e + H3PO4 → H + HOPO2OH+ + 2e (dissociative ionization, gas phase), parent molecule: phosphoric acid
functional: CCSD(T)//ωB97X-D3(BJ)
remark: not checked against measurements
thermodynamic energy threshold E_thr at 0 K: 15.42 eV

amorphous InGaZnO4 of low density (5.24 g/cm³), O atom (of a hydroxyl; neighbours In at 2.11 Å (which has 5 O), Zn at 2.17 Å (4 O), Zn at 2.19 Å (4 O); H at 0.973 Å; 0.97 Å from the defect) at interstitial H (charge +1; as a hydroxyl; nearest metals In at 2.6 Å, Zn at 2.7 Å, Zn at 2.7 Å, Zn at 2.7 Å and Ga at 3.3 Å)
functional: HSE06 ΔSCF on r2SCAN geometries
remark: a learned potential made the glass; without the cell's charged background, about 0.2 eV higher per unit of positive charge
ΔBE(O 1s) relative to the O mean in the defect-free film: 2.06 eV

clean W(110), reaction HfCp(OMe)3 → C8H13HfO3* + H* (by C-H scission; HfCp(OMe)3 = (cyclopentadienyl)trimethoxohafnium) at a full inhibitor layer of (dimethylamino)trimethylsilane (bound by SiMe3(NMe2) → SiC5H14N* + ½ H2; 2.0 per nm²), less one molecule per cell,, 1.48 nm² slab cell, gas phase at 10 Pa
functional: transition-state theory on rev-vdW-DF2//r2SCAN+rVV10
remark: not checked against measurements; other bonds change too; with estimated vibrations
log kb (base 10, backward reaction, s⁻¹) at 250 °C: -7.8

bare Mo(110), reaction Mo(CO)6 → Mo(CO)5* + CO* at a full inhibitor layer of 1-octanethiol (bound by OctSH → C8H17S* + ½ H2; 5.9 per nm²), less one molecule per cell,, 1.54 nm² cell, gas at 10 Pa
functional: transition-state theory on r2SCAN+rVV10
remark: not checked against measurements; from a constrained structure, not a true saddle; the reference layer relaxed to a lower form; the top may be a constrained point on the way into the layer; with estimated vibrations
lg(A/s⁻¹) for the forward reaction of the adsorbed reactant, T = 250 °C: 12.1
log10 of the rate constant from the adsorbed state in s⁻¹ at 250 °C: -26.4

hafnium zirconium oxide HfZrO4 (space group Pc), substitutional W impurity at the Hf site neighboring a vacant Zr site, polar orthorhombic phase, Hf and Zr in alternate (001) planes, charge -2, atom: O with 1 W at 1.83 Å, 1 Hf at 2.34 Å and 1 Zr at 2.39 Å, 1.8 Å from the defect
functional: r2SCAN ΔSCF
remark: such values missed their lab check
O 1s XPS chemical shift vs. the equivalent site in the defect-free crystal: 0.78 eV
O 1s core-level binding energy shift relative to the average over O sites in the perfect crystal: 0.56 eV
initial-state contribution to the O 1s core-level shift relative to the same site in the perfect crystal: 1.11 eV
screening contribution to the O 1s binding-energy shift with respect to the corresponding site in the pristine crystal: -0.33 eV

OH-terminated amorphous Al2O3 (7.2 OH nm⁻²), reaction O-H* + MoO2Cl2 → O-MoO2Cl* + HCl at a full inhibitor layer of 1,2-ethanedithiol (bound by ethanedithiol + OH* → C2H5S2* + H2O; 2.7 per nm²), A = 1.11 nm² per cell
functional: optB88-vdW//r2SCAN+rVV10
remark: not checked against measurements; one patch of a glass that a learned potential made; the slab has a lower form
saddle-point energy relative to the isolated reactants: 0.39 eV
energy barrier with respect to the adsorbed state: 1.49 eV
energy change of reaction from isolated reactants to adsorbed products: 0.10 eV
net reaction energy with reactants and products at infinite separation: 0.17 eV

second transition state in the aqueous cleavage of the Si-Si bond of Si(SiH3)F2-SiH3 (a cluster model of silicon) by water (helped by H3PO4), 3 further explicit waters, etchant at 1 mol/L, associative path; at this point: Si-Si breaks and 2 H transfers
functional: B3LYP-D4/C-PCM
length of the Si–Si bond to the leaving group: 3.416 Å
magnitude of the imaginary vibrational frequency: 102 cm-1

added Au atom in a-Cu50Ta50, largest-void insertion with ionic relaxation, mean of the per-site values
functional: DFT-r2SCAN
remark: a learned potential made the glass
QTAIM charge of Au at the saddle point of the hop with the smallest migration barrier: -1.06 e
Bader volume of Au at the saddle point of the lowest-barrier hop: 20.4 Å^3
Au magmom at the transition state of the easiest hop: 0.0 Bohr magnetons
d_min(Au–X), X = any atom, at the lowest-energy-barrier saddle point: 2.46 Å

Al_Hf in the TaN(001)/m-HfO2(001)/TaN(001) stack, in monoclinic HfO2, 8.8 Å from the outermost electrode layer at interface 2, site with 7 O nearest neighbours, areal density 7.5×10¹³ cm⁻²
functional: DFT-r2SCAN
remark: one site in one model; far spins add noise; not checked against measurements
formation energy at the electrode's Fermi level, against fcc Al and hcp Hf: 1.52 eV

a-Si3N4 surface bearing 4.3 NH2 groups and 4.3 NH groups per nm², (cyclopentadienyl)tris(dimethylamido)hafnium adsorbed on a full inhibitor layer of butyltrihydroxysilane (bound by Si(nBu)(OH)3 + NH2* → SiC4H11O3* + NH3; 3.4 per nm²), less one molecule per cell,, A = 1.16 nm² per cell
functional: transition-state theory on r2SCAN+rVV10
remark: not checked against measurements; one patch of a glass that a learned potential made; the reference layer relaxed to a lower form; the slab has a lower form; with estimated vibrations
kB T² d ln k_des/dT for molecular desorption at 250 °C: 1.02 eV
log10 A (s⁻¹), molecular desorption, 250 °C: 19.1
log10 of the rate constant for non-dissociative desorption in s⁻¹ at 150 °C: 7.0
log10 of the rate constant for non-dissociative desorption in s⁻¹ at 250 °C: 9.3
log10 of the rate constant for non-dissociative desorption in s⁻¹ at 350 °C: 10.9

OH-terminated amorphous SiO2 (4.1 OH nm⁻²), reaction O-H* + SiMe2(tBu)(NMe2) → O-SiMe2(tBu)* + HNMe2 (SiMe2(tBu)(NMe2) = (tert-butyl)(dimethylamino)dimethylsilane), 1.45 nm² slab cell, gas phase at 10 Pa
functional: transition-state theory on HSE06-D3(BJ)//r2SCAN+rVV10
remark: r2SCAN+rVV10 missed its lab check on sticking probabilities; a lower path may exist; one patch of a glass that a learned potential made; the slab has a lower form
Arrhenius parameter Ea for the rate constant from the adsorbed state at 250 °C: 0.89 eV
log10 of the rate constant from the adsorbed state in s⁻¹ at 250 °C: 3.5
log kb (base 10, backward reaction, s⁻¹) at 250 °C: -2.6
log10 γ (γ = reaction probability per collision) at 250 °C: -5.8

bare, distorted (100) surface of cubic TaN, surface Ta atom (bonded to 5 N, and to N of the adsorbate; 0.5 Å below the adsorbate-free surface's top heavy atom) beside reacted SiMe3(NHSiMe3) (split into C3H10NSi (on Ta) and C3H9Si (on Ta)), adsorption density 0.65 nm⁻²
functional: r2SCAN on r2SCAN+rVV10 geometries
remark: the thin slab distorts; the surface is metastable, as it has a lower form; other products may be lower
net Bader charge of the tantalum atom in the ground state: 2.13 e
final-state Bader charge of Ta, including the core-hole charge: 1.62 e

amorphous In-Zn oxide (In:Zn = 1:3), O atom (of a hydroxyl; neighbours Zn at 2.03 Å (which has 4 O), Zn at 2.04 Å (4 O), Zn at 2.09 Å (4 O); H at 1.003 Å; 1.0 Å from the defect) at interstitial H (charge +1; as a hydroxyl; nearest metals Zn at 2.3 Å, Zn at 2.4 Å, Zn at 2.4 Å, Zn at 2.6 Å and Zn at 2.6 Å)
functional: r2SCAN with a full core hole
remark: such values missed their lab check; a learned potential made the glass
O K-edge absorption onset shift relative to the same atom without the defect: 1.76 eV
defect-induced shift of the same atom's O K-edge absorption centroid: 1.16 eV

otherwise hydrogen-terminated 4H-SiC(000-1) surface with steps one bilayer high, reaction SiH3CH3(g) → SiH2CH3* + H* (dissociative adsorption) at two neighbouring atoms of a step's edge (bare Si and bare Si), A = 2.62 nm² per surface cell
functional: HSE06-D3(BJ)//r2SCAN+rVV10
remark: r2SCAN+rVV10 missed its lab check on barriers; a barrierless path may exist; a spin crossing wasn't calculated; a structure isn't fully relaxed; its electronic state is in doubt
energy of the transition state above the separated reactants: -0.36 eV

Mg3Au (space group P63cm), r2SCAN structure
functional: PBEsol + Boltzmann transport with a constant mean free path
remark: the same calculation in r2SCAN missed its lab check; may not be converged
effective carrier density derived from the magnitude of the averaged Hall coefficient at 295 K: 7.47 ×10²² cm⁻³
μH/λ at 295 K (mean free path λ in nm): 0.529 cm² V⁻¹ s⁻¹

gaseous SnCl(OMe2), name: chloro(dimethyl ether)tin
functional: ωB97M-V//ωB97X-D3(BJ)
remark: not checked against measurements
EA (adiabatic, anion made up of loosely associated fragments): 1.00 eV

silicon-doped Pca2_1 HfO2 (6.25% of cation sites) with the dopants filling neighbouring cation planes perpendicular to the polar c axis successively, Hf30Si2O64 simulation cell under stress-free conditions, homogeneous 180° switching through the Pbcm structure with oxygen crossing the metal-atom planes
functional: DFT (LDA)
remark: not checked against measurements
switching barrier Eb: 193.0 meV per formula unit
relative energy of the reversed state (initial state = 0, dopants not redistributed): 0.0 meV per formula unit
Ps along c (ΔP/2): 75.0 μC cm⁻²

Ga-doped layered hexagonal Al0.75Sc0.25N (8.33% of cation sites, layers held flat), pinned to the wurtzite polymorph's (0001) surface mesh, biaxial in-plane strain of +2%, cation disorder from a single Al32Sc12Ga4N48 SQS
functional: r2SCAN+rVV10
remark: not checked against measurements
energy relative to the wz film: 180.6 meV per formula unit

Hf–O bond cleavage in Hf(OH)3-OHf(OH)3 (a cluster model of HfO2) by F⁻ in aqueous solution, extra explicit waters: 3, etchant: 1 M, path: new group binds to the metal first
functional: ωB97M-V/SMD//B3LYP-D4
remark: this method missed its lab check; the change with temperature is unreliable; the metal has fewer neighbors than in many solids, so may react far more easily than its film; the metal may hold too few waters; ωB97M-V's barriers on metals are below measured ones; forms with a further bridge, which can be much lower, were left out
ΔG‡ at 80 °C (maximum rise in G from the reactants or any prior minimum): 54.4 kJ mol⁻¹
log10 of the per-bond transition state theory rate in s⁻¹ at 80 °C in 1 M etchant: 4.8

titanium silicide TiSi2 (space group Fddd), Br hopping between interstitial positions, at the energy minimum Br displaces one Si atom and sits on its lattice site
functional: DFT-r2SCAN
remark: not checked against measurements; the small cell strains the saddle, raising its energy
3D migration energy barrier Em without zero-point correction: 2.38 eV
ZPE-corrected migration barrier for 3D diffusion: 2.37 eV

gaseous n-C3F7⁻, singlet, anion of: heptafluoropropyl radical
functional: ωB97X-D3(BJ)
algebraically smallest Hirshfeld charge of an individual fluorine atom: -0.20 e
maximum Hirshfeld atomic charge q_max(F): -0.09 e
algebraically smallest Hirshfeld charge of an individual carbon atom: -0.26 e
maximum Hirshfeld atomic charge q_max(C): 0.17 e

wurtzite AlN with P on 2.08% of the anion sites, stress-free, Al48PN47 cell
functional: r2SCAN+rVV10
remark: this method missed its lab check
kt²: 6.7 %

Sb interstitial in hydrogenated amorphous silicon carbonitride (a-SiCN:H, 39 at.% H), net charge 0, mean of per-cell minimum-energy sites
functional: DFT-r2SCAN
remark: this method missed its lab check; the glass is a bond-switching model
d_min(Sb–X), X = any neighbouring atom: 2.19 Å

intermetallic NbRh (space group Pmma)
functional: DFT-r2SCAN
remark: not checked against measurements; the lattice has imaginary phonons at 295 K in one or more functionals
percentage Nb s character of the projected density of states at the Fermi level: 5 %
Nb p contribution to the projected density of states at the Fermi level: 2 %
Nb-d fraction of the projected DOS at the Fermi energy: 61 %
percentage Rh s character of the projected density of states at the Fermi level: 3 %
Rh p contribution to the projected density of states at the Fermi level: 3 %
Rh-d fraction of the projected DOS at the Fermi energy: 26 %